Computed values

wurtzite MgTe / r2SCAN+rVV10 / highest piezoelectric coupling k² for thickness-longitudinal vibration 1.7 % / maximum longitudinal piezoelectric strain coefficient 7.3 pC/N / largest e_33 over all crystal orientations 0.26 C/m2 / largest transverse piezoelectric stress coefficient e31,f of a film clamped in plane 0.24 C/m2 / g_33,max 105.9 mV m/N / maximum energy harvesting figure of merit e31,f²/ε 0.9 GPa
BaHSBr (space group P63mc) / r2SCAN+rVV10 / highest piezoelectric coupling k² for thickness-longitudinal vibration 3.7 % / maximum longitudinal piezoelectric strain coefficient 6.0 pC/N / largest e_33 over all crystal orientations 0.26 C/m2 / g_33,max 98.1 mV m/N / d_h 12.8 pC/N / maximum shear piezoelectric coefficient 7.9 pC/N
Na2CdSnS4 (space group No. 121) / r2SCAN / highest piezoelectric coupling k² for thickness-longitudinal vibration 2.6 % / maximum longitudinal piezoelectric strain coefficient 19.1 pC/N / largest e_33 over all crystal orientations 0.29 C/m2 / g_33,max 275.0 mV m/N / d_h 0.0 pC/N / maximum shear piezoelectric coefficient 46.1 pC/N
Mg3TeO6 (space group No. 146) / r2SCAN / highest piezoelectric coupling k² for thickness-longitudinal vibration 0.9 % / maximum longitudinal piezoelectric strain coefficient 2.0 pC/N / largest e_33 over all crystal orientations 0.46 C/m2 / largest transverse piezoelectric stress coefficient e31,f of a film clamped in plane 0.34 C/m2 / g_33,max 23.9 mV m/N / maximum energy harvesting figure of merit e31,f²/ε 1.6 GPa